Simulation summary

Crystal; Case; Theory; Remark; Result
monoclinic HfO₂; point defect Be_Hf, N↑ − N↓ equivalent to 1 μB at q = -1 and 0 μB at q = -2; DD-r2SCAN; "it has rearranged away from the named sites; one charge is never the lowest (negative U); such values missed their lab check"; vertical optical emission energy, conduction band to defect, charge -1 before capture 3.65 eV
gas-phase dissociation SnCl3(OMe)⁺ → SnCl2(OMe)⁺ + Cl; -; ωB97M-V//ωB97X-D3(BJ); not checked against measurements; dissociation energy D_0 1.99 eV
Cl/Si(001)-(2×1); "reaction PH3(g) + Cl* → PH2* + HCl(g) (exchange with a surface group; the two bonds swap partners) at a surface Si atom, cell cross-section 2.36 nm² parallel to the surface"; ωB97M-V//r2SCAN+rVV10 with a CCSD(T) cluster correction; not checked against measurements; "activation energy with respect to the adsorbed reactant 1.13 eV; ETS − E(separated reactants) 0.98 eV; reverse barrier from an intermediate 0.11 eV"
Al–F scission in adsorbed Al(CH₃CH(CH₂)CH₃)2F yielding surface-bound Al(CH₃CH(CH₂)CH₃)2 and F fragments on Al/Co-terminated CoAl(110); -; harmonic transition-state theory on rev-vdW-DF2; "this method missed its lab check on barriers; only an estimate, as no saddle converged"; "log₁₀ of the forward rate constant kf (s⁻¹) at 200 °C 6.2; log₁₀ of the forward rate constant kf (s⁻¹) at 300 °C 7.5; log₁₀ of the forward rate constant kf (s⁻¹) at 400 °C 8.3; log10(k_rev/s⁻¹) at 300 °C, per site at unit coverages 11.1; log10 γ at 300 °C, γ = reaction probability per gas-surface collision 0.0"